{"formula": "wurtzite aluminium nitride", "case": "S_N–V_N pair, charge +1, spin 1/2, about C1 symmetry, nucleus: Al with 4 N at 1.88 to 1.89 Å, 6.02 Å from the atom with the most spin", "xc": "PBEsol on HSE06 geometries", "²⁷Al quadrupolar coupling constant [MHz]": 2.26, "∫(ρ↑ − ρ↓) dV over the atom's Voronoi cell [electrons]": 0.008}
{"formula": "alpha-aluminium oxide", "sg": "R-3c, #167", "case": "C_O–Ge_Al pair, charge 0, spin 1/2, about C1 symmetry, nucleus: Al with 5 O at 1.85 to 2.03 Å and 1 C at 2.00 Å, 2.0 Å from the atom with the most spin", "xc": "DFT-HSE06", "²⁷Al quadrupolar coupling constant [MHz]": -10.7, "asymmetry parameter η": 0.21, "∫(ρ↑ − ρ↓) dV over the atom's Voronoi cell [electrons]": 0.022, "Ns↑ − Ns↓ in the atom's PAW sphere [electrons]": 0.003, "PAW-sphere p spin population of the atom [electrons]": 0.006, "integrated d spin density inside the atomic PAW sphere [electrons]": 0.005}